Simulation summary

Calculations on LaPtSb (R3m) with r2SCAN meta-GGA yield an energy of formation of -1.30 eV/atom.
With r2SCAN+rVV10, we obtain for Cr2S2IBr (Pmm2) an energy of formation of -0.96 eV/atom.
With r2SCAN meta-GGA, we obtain for Sc<sub>2</sub>TcPt (Fm-3m, cubic) an energy of formation of -0.80 eV/atom.
With DFT (PBE), we obtain for Sr<sub>2</sub>CuTaO<sub>6</sub> (Fm-3m, cubic) an energy of formation of -2.34 eV/atom.
Calculations on Tl<sub>2</sub>Cu<sub>3</sub>Pd<sub>3</sub>O<sub>8</sub> (C2/c, monoclinic) with HSE06+D3 yield an energy of formation of -0.58 eV/atom.
With r2SCAN+rVV10, we obtain for Th<sub>3</sub>O<sub>4</sub>S<sub>2</sub> (I4/mmm, tetragonal) an energy of formation of -3.69 eV/atom.
With r2SCAN+U, we obtain for LuCrVO<sub>7</sub> (R3, rhombohedral) an energy of formation of -2.49 eV/atom.
With r2SCAN meta-GGA, we obtain for Sc<sub>2</sub>Ta<sub>3</sub>N<sub>5</sub> (P-6m2, hexagonal) an energy of formation of -1.76 eV/atom.
With r2SCAN meta-GGA, we obtain for ReB<sub>2</sub> (P6/mmm, hexagonal) an energy of formation of 0.23 eV/atom.
Calculations on BaCrO<sub>3</sub> (P4/mbm, tetragonal) with r2SCAN+U yield an energy of formation of -2.54 eV/atom.
With DFT (PBE), we obtain for CoMo3N4 (P-3m1) (no spin) an energy of formation of -0.26 eV/atom.
Measurements on CsHS (Pm-3m) find a formation enthalpy of -263.2 kJ/mol. With r2SCAN meta-GGA, we obtain for CsHS (P4/nmm, tetragonal) an energy of formation of -0.92 eV/atom.